First-principles data

| formula | space group | case | functional | remark | result | lab value |
|---|---|---|---|---|---|---|
| fcc Ir | Fm-3m | +3% biaxial strain in the (001) plane | WC | - | resistivity times mean free path, ρλ (in the basal plane) 3.597 10⁻¹⁶ Ω m²; resistivity times mean free path, ρλ (along c) 4.094 10⁻¹⁶ Ω m² | - |
| NaN3 | C2/m | - | PET-OMat-S (machine-learned potential) | - | formation energy -0.20 eV/atom | NaN3 (R-3m): formation enthalpy 21.3 kJ/mol (298 K) |
| trigonal Al2InN3 | P3m1, no. 156 | - | PBEsol | - | lowest optical phonon at the zone centre (negative if imaginary) 105.2 cm⁻¹; mean lattice thermal conductivity at 300 K 79.48 W/(m K); lattice thermal conductivity across the c axis at 300 K 98.77 W/(m K); lattice thermal conductivity along the c axis at 300 K 40.89 W/(m K); mean lattice thermal conductivity at 300 K with a single isotope of each element 79.94 W/(m K) | - |
| rhombohedral ordered Sc0.5Al0.5N | R3m, no. 160 | uniaxial strain ∥ [1-100]: -0.8% | PBEsol | - | bulk modulus 168 GPa | - |
| trigonal ordered Cd0.5Hg0.5Te | P3m1, no. 156 | - | PET-OMAD-S (machine-learned potential) | without LO-TO splitting | highest zone-center phonon 143 cm-1 | - |
| Ru2RhPt | I4/mmm | - | r2SCAN | - | volume 14.0 Å³/atom | - |
| Ti2CGe MAX phase | - | - | PET-MAD-S 1.6 (machine-learned potential) | - | volume 13.3 Å³/atom | - |
| tetragonal Al3PSb2 | I-4m2, no. 119 | - | PBEsol | without LO-TO splitting | highest zone-center phonon 380 cm-1 | - |
| NaAu | Fd-3m | on the lattice of NaIn | AM05+SOC | - | density of states within about 0.2 eV of the Fermi level 0.357 states/eV per atom; mean Fermi velocity 6.160 10⁵ m/s | - |
| D022 TiAl3 | I4/mmm | -0.8% uniaxial strain along [001] | r2SCAN | without LO-TO splitting | highest zone-center phonon 359 cm-1 | - |
| rhombohedral BeHgS2 | R3m, no. 160 | - | PET-OMAD-S (machine-learned potential) | - | volume 19.1 Å³/atom | - |
| trigonal Mo2Nb | P-3m1, no. 164 | - | PET-MAD-S 1.6 (machine-learned potential) | - | shear modulus (Hill average) 75.57 GPa; Young's modulus (Hill average) 196.5 GPa; elastic constant C11 260.0 GPa; elastic constant C12 108.8 GPa; elastic constant C13 122.8 GPa; elastic constant C33 246.5 GPa | - |